DFT results

Crystal	Symmetry	Case	Theory	Result
Cu3BS4	I-42m	spin-orbit: if heavy	r²SCAN	phonon-limited resistivity at 300 K along the most conductive direction (r2SCAN, with any spin-orbit correction) 26.44 μΩ·cm; resistivity along the most resistive direction divided by that along the least resistive (r²SCAN, any spin-orbit correction included) 1.33; resistivity due to phonon scattering at 77 K, calculated with Ziman's formula 4.17 μΩ·cm; relative increase in electron-phonon resistivity with temperature at 300 K in r²SCAN (spin-orbit correction included, if any) 0.400 % per K; electron transport relaxation time τ_tr at 300 K (Drude model, r2SCAN, incl. any SOC correction) 17.6 fs; r2SCAN plasma energy including any spin-orbit correction 2.96 eV
Cu8Al intermetallic	I4/mmm	spin-orbit: if heavy	r²SCAN	phonon-limited resistivity at 300 K along the most conductive direction (r2SCAN, with any spin-orbit correction) 3.10 μΩ·cm; resistivity along the most resistive direction divided by that along the least resistive (r²SCAN, any spin-orbit correction included) 1.10; resistivity due to phonon scattering at 77 K, calculated with Ziman's formula 0.50 μΩ·cm; relative increase in electron-phonon resistivity with temperature at 300 K in r²SCAN (spin-orbit correction included, if any) 0.365 % per K; electron transport relaxation time τ_tr at 300 K (Drude model, r2SCAN, incl. any SOC correction) 21.9 fs; r2SCAN plasma energy including any spin-orbit correction 8.24 eV
niobium technetium nickel boride Nb5TcNi2B6	Cm	spin-orbit: if heavy	r²SCAN	phonon-limited resistivity at 300 K along the most conductive direction (r2SCAN, with any spin-orbit correction) 31.13 μΩ·cm; resistivity along the most resistive direction divided by that along the least resistive (r²SCAN, any spin-orbit correction included) 1.82; Ziman resistivity ρ_e-ph at T = 77 K (r²SCAN plus SOC correction, if any) 3.12 μΩ·cm; relative increase in electron-phonon resistivity with temperature at 300 K in r²SCAN (spin-orbit correction included, if any) 0.446 % per K; electron transport relaxation time τ_tr at 300 K (Drude model, r2SCAN, incl. any SOC correction) 14.2 fs; r2SCAN plasma energy including any spin-orbit correction 2.88 eV
ScTi4C4O	P4/nmm	-	r²SCAN	phonon-limited resistivity at 300 K along the most conductive direction (r2SCAN, with any spin-orbit correction) 24.18 μΩ·cm
ZnAl4 intermetallic	I4/m	spin-orbit: if heavy	r²SCAN	phonon-limited resistivity at 300 K along the most conductive direction (r2SCAN, with any spin-orbit correction) 2.80 μΩ·cm; resistivity along the most resistive direction divided by that along the least resistive (r²SCAN, any spin-orbit correction included) 1.14; Ziman resistivity ρ_e-ph at T = 77 K (r²SCAN plus SOC correction, if any) 0.37 μΩ·cm; relative increase in electron-phonon resistivity with temperature at 300 K in r²SCAN (spin-orbit correction included, if any) 0.385 % per K; electron transport relaxation time τ_tr at 300 K (Drude model, r2SCAN, incl. any SOC correction) 11.7 fs; r2SCAN plasma energy including any spin-orbit correction 11.68 eV
yttrium ruthenium oxide Y3RuO	Pnma	spin-orbit: if heavy	r²SCAN	phonon-limited resistivity at 300 K along the most conductive direction (r2SCAN, with any spin-orbit correction) 83.59 μΩ·cm; resistivity along the most resistive direction divided by that along the least resistive (r²SCAN, any spin-orbit correction included) 1.41; Ziman resistivity ρ_e-ph at T = 77 K (r²SCAN plus SOC correction, if any) 18.02 μΩ·cm; relative increase in electron-phonon resistivity with temperature at 300 K in r²SCAN (spin-orbit correction included, if any) 0.357 % per K; electron transport relaxation time τ_tr at 300 K (Drude model, r2SCAN, incl. any SOC correction) 15.6 fs; r2SCAN plasma energy including any spin-orbit correction 1.75 eV
CoBe8Ga	R-3m	spin-orbit: if heavy	r²SCAN	phonon-limited resistivity at 300 K along the most conductive direction (r2SCAN, with any spin-orbit correction) 27.25 μΩ·cm; resistivity along the most resistive direction divided by that along the least resistive (r²SCAN, any spin-orbit correction included) 1.00; Ziman resistivity ρ_e-ph at T = 77 K (r²SCAN plus SOC correction, if any) 2.26 μΩ·cm; phonon-limited (1/ρ)(dρ/dT) at T = 300 K 0.449 % per K; electron transport relaxation time τ_tr at 300 K (Drude model, r2SCAN, incl. any SOC correction) 11.5 fs; r2SCAN plasma energy including any spin-orbit correction 3.95 eV
CoCuAl3	P3m1	spin-orbit: if heavy	r²SCAN	phonon-limited resistivity at 300 K along the most conductive direction (r2SCAN, with any spin-orbit correction) 11.45 μΩ·cm; resistivity along the most resistive direction divided by that along the least resistive (r²SCAN, any spin-orbit correction included) 1.12; Ziman resistivity ρ_e-ph at T = 77 K (r²SCAN plus SOC correction, if any) 1.00 μΩ·cm; relative increase in electron-phonon resistivity with temperature at 300 K in r²SCAN (spin-orbit correction included, if any) 0.412 % per K; electron transport relaxation time τ_tr at 300 K (Drude model, r2SCAN, incl. any SOC correction) 33.5 fs; plasma energy ħω_p (r2SCAN) 3.44 eV
Ti5Be2B8	Cmmm	-	r²SCAN	phonon-limited resistivity at 300 K along the most conductive direction (r2SCAN, with any spin-orbit correction) 13.16 μΩ·cm
dizirconium silicide (Zr2Si)	I4/mcm	spin-orbit: if heavy	r²SCAN	phonon-limited resistivity at 300 K along the most conductive direction (r2SCAN, with any spin-orbit correction) 12.04 μΩ·cm; resistivity along the most resistive direction divided by that along the least resistive (r²SCAN, any spin-orbit correction included) 2.61; Ziman resistivity ρ_e-ph at T = 77 K (r²SCAN plus SOC correction, if any) 2.44 μΩ·cm; relative increase in electron-phonon resistivity with temperature at 300 K in r²SCAN (spin-orbit correction included, if any) 0.380 % per K; electron transport relaxation time τ_tr at 300 K (Drude model, r2SCAN, incl. any SOC correction) 19.0 fs; r2SCAN plasma energy including any spin-orbit correction 3.54 eV
Li2BC	P-6m2	spin-orbit: if heavy	r²SCAN	phonon-limited resistivity at 300 K along the most conductive direction (r2SCAN, with any spin-orbit correction) 6.49 μΩ·cm; resistivity along the most resistive direction divided by that along the least resistive (r²SCAN, any spin-orbit correction included) 49.29; Ziman resistivity ρ_e-ph at T = 77 K (r²SCAN plus SOC correction, if any) 0.68 μΩ·cm; relative increase in electron-phonon resistivity with temperature at 300 K in r²SCAN (spin-orbit correction included, if any) 0.452 % per K; electron transport relaxation time τ_tr at 300 K (Drude model, r2SCAN, incl. any SOC correction) 23.3 fs; r2SCAN plasma energy including any spin-orbit correction 4.67 eV
Mg2Cu2Be15 intermetallic	R-3m	spin-orbit: if heavy	r²SCAN	phonon-limited resistivity at 300 K along the most conductive direction (r2SCAN, with any spin-orbit correction) 15.74 μΩ·cm; resistivity along the most resistive direction divided by that along the least resistive (r²SCAN, any spin-orbit correction included) 2.04; Ziman resistivity ρ_e-ph at T = 77 K (r²SCAN plus SOC correction, if any) 1.13 μΩ·cm; phonon-limited (1/ρ)(dρ/dT) at T = 300 K 0.510 % per K; electron transport relaxation time τ_tr at 300 K (Drude model, r2SCAN, incl. any SOC correction) 10.3 fs; r2SCAN plasma energy including any spin-orbit correction 4.46 eV
NiCuBe2 intermetallic	Fm-3m	spin-orbit: if heavy	r²SCAN	phonon-limited resistivity at 300 K along the most conductive direction (r2SCAN, with any spin-orbit correction) 5.26 μΩ·cm; resistivity along the most resistive direction divided by that along the least resistive (r²SCAN, any spin-orbit correction included) 1.00; Ziman resistivity ρ_e-ph at T = 77 K (r²SCAN plus SOC correction, if any) 0.59 μΩ·cm; relative increase in electron-phonon resistivity with temperature at 300 K in r²SCAN (spin-orbit correction included, if any) 0.412 % per K; electron transport relaxation time τ_tr at 300 K (Drude model, r2SCAN, incl. any SOC correction) 12.7 fs; r2SCAN plasma energy including any spin-orbit correction 8.56 eV
palladium beryllium boride PdBe4B	R3m	spin-orbit: if heavy	r²SCAN	phonon-limited resistivity at 300 K along the most conductive direction (r2SCAN, with any spin-orbit correction) 18.54 μΩ·cm; resistivity along the most resistive direction divided by that along the least resistive (r²SCAN, any spin-orbit correction included) 1.04; Ziman resistivity ρ_e-ph at T = 77 K (r²SCAN plus SOC correction, if any) 1.41 μΩ·cm; phonon-limited (1/ρ)(dρ/dT) at T = 300 K 0.458 % per K; electron transport relaxation time τ_tr at 300 K (Drude model, r2SCAN, incl. any SOC correction) 8.8 fs; r2SCAN plasma energy including any spin-orbit correction 5.41 eV
yttrium beryllium silicide Y2BeSi3	P6/mmm	spin-orbit: if heavy	r²SCAN	phonon-limited resistivity at 300 K along the most conductive direction (r2SCAN, with any spin-orbit correction) 20.12 μΩ·cm; resistivity along the most resistive direction divided by that along the least resistive (r²SCAN, any spin-orbit correction included) 1.84; Ziman resistivity ρ_e-ph at T = 77 K (r²SCAN plus SOC correction, if any) 2.45 μΩ·cm; relative increase in electron-phonon resistivity with temperature at 300 K in r²SCAN (spin-orbit correction included, if any) 0.413 % per K; electron transport relaxation time τ_tr at 300 K (Drude model, r2SCAN, incl. any SOC correction) 17.0 fs; r2SCAN plasma energy including any spin-orbit correction 3.48 eV
Ni2Cu8Al intermetallic	I4/mmm	spin-orbit: if heavy	r²SCAN	phonon-limited resistivity at 300 K along the most conductive direction (r2SCAN, with any spin-orbit correction) 2.67 μΩ·cm; resistivity along the most resistive direction divided by that along the least resistive (r²SCAN, any spin-orbit correction included) 1.04; Ziman resistivity ρ_e-ph at T = 77 K (r²SCAN plus SOC correction, if any) 0.38 μΩ·cm; relative increase in electron-phonon resistivity with temperature at 300 K in r²SCAN (spin-orbit correction included, if any) 0.370 % per K; electron transport relaxation time τ_tr at 300 K (Drude model, r2SCAN, incl. any SOC correction) 33.1 fs; r2SCAN plasma energy including any spin-orbit correction 7.34 eV